Computed values

Compound & System & Functional & Remark & Result \\
\hline
the reaction BH2N(C(CH3)(NCH3))(CH3)* → BHN(C(CH3)(NCH3))(CH3)* + H* on Ru(0001) & - & RPBE//rev-vdW-DF2 & a lower, chelated state may have been missed & activation barrier from the adsorbed reactant 0.16 eV \\
reaction Rh(Me-amd)(CO)2* → Rh(Me-amd)(CO)* + CO* on Rh(111) precovered with 10.2 O per nm² & 1.57 nm² cell, Me-amd: N,N'-dimethylacetamidinate & optB88-vdW//rev-vdW-DF2 & the same calculation in rev-vdW-DF2 missed its lab check on clean surfaces' barriers & activation barrier from the adsorbed reactant 0.31 eV; energy of the transition state relative to the gas-phase reactant -1.64 eV; energy of the transition state less that on the clean surface, both relative to the gas 1.66 eV \\
reaction Ir(hfac)(CO)2* → Ir(hfac)(CO)* + CO* on Ir(111) precovered with 5.6 CO per nm² & 1.61 nm² cell, hfac: hexafluoroacetylacetonate & rev-vdW-DF2 & this method missed its lab check on clean surfaces' barriers & activation barrier from the adsorbed reactant 0.21 eV; energy of the transition state relative to the gas-phase reactant -1.31 eV; energy of the transition state less that on the clean surface, both relative to the gas 1.22 eV \\
reaction MoO2(acac)2* → MoO2(acac)* + acac* on Mo(110) precovered with 14.3 Zn per nm² & 1.75 nm² cell, acac: acetylacetonate & rev-vdW-DF2 & this method missed its lab check on clean surfaces' barriers; DFT didn't follow the whole path & activation barrier from the adsorbed reactant 1.07 eV; energy of the transition state relative to the gas-phase reactant -0.61 eV \\
reaction Al(CH3)3* → Al(CH3)2* + CH3* on Al-terminated γ-TiAl(110) precovered with 8.8 CH3 per nm² & slab cell with a surface area of 1.37 nm² & rev-vdW-DF2 & this method missed its lab check on clean surfaces' barriers; the surface itself rearranges; an adsorbed state may be short-lived; it may split as it lands; the layer has a lower arrangement that the search missed; the saddle has no imaginary mode on a rigid slab; the layer rearranges into a higher form than its reference, and a lower one may exist; the search may have missed a lower arrangement of the layer; may include a further rebuilding of the surface; the layer is metastable & activation barrier from the adsorbed reactant 1.92 eV \\
splitting of Al(CH$_{3}$)$_{3}$* into Al(CH$_{3}$)$_{2}$* and CH$_{3}$* on the aluminum-terminated (100) face of RuAl already carrying 14.9 adsorbed fluorine atoms per square nanometer & slab cell with a surface area of 1.07 nm² & r2SCAN+rVV10//rev-vdW-DF2 & the same calculation in rev-vdW-DF2 missed its lab check on clean surfaces' barriers; the surface itself rearranges & activation barrier from the adsorbed reactant 0.48 eV; reverse activation barrier from the separately adsorbed products 1.25 eV \\
reaction NiCp(NO)* → Ni(NO)* + (Cp)* on Al/Ni-terminated NiAl(110) precovered with 12.8 Al per nm² & slab cell with a surface area of 0.94 nm² & rev-vdW-DF2 & this method missed its lab check on clean surfaces' barriers; the surface itself rearranges & activation barrier from the adsorbed reactant 0.01 eV; energy of the transition state relative to the gas-phase reactant -3.28 eV \\